Task: estimate the r2SCAN result for TiTaRu2 (space group P4/mmm).
Answer: density of states N(E) averaged over approximately E$_F$ ± 0.2 eV 0.713 states/eV per atom, ⟨v$_F$⟩ 3.200 10⁵ m/s, direction-averaged Drude plasma frequency 4.500 eV, ab-plane unscreened plasma frequency 4.544 eV, intraband plasma energy for polarisation parallel to the c axis 4.411 eV and ⟨ρλ⟩ (orientational average) 10.81 10⁻¹⁶ Ω m²

Task: estimate the PBEsol result for cubic MoRuSi (space group F$\bar{4}$3m, no. 216).
Answer: density of states N(E) averaged over approximately E$_F$ ± 0.2 eV 0.176 states/eV per atom, ⟨v$_F$⟩ 3.639 10⁵ m/s, Voigt–Reuss–Hill shear modulus 80.58 GPa, Hill-averaged Young's modulus 216.4 GPa, c$_{11}$ 307.1 GPa and c$_{12}$ 190.4 GPa

Q: What does PBE+D3(BJ) give for white tin (Sn)?
A: The density of states N(E) averaged over approximately E$_F$ ± 0.2 eV is 0.485 states/eV per atom and the ⟨v$_F$⟩ is 12.67 10⁵ m/s.

Task: estimate the r2SCAN result for tetragonal Co$_2$ZrSi$_2$ (space group I4/mmm, no. 139).
Answer: density of states N(E) averaged over approximately E$_F$ ± 0.2 eV 0.434 states/eV per atom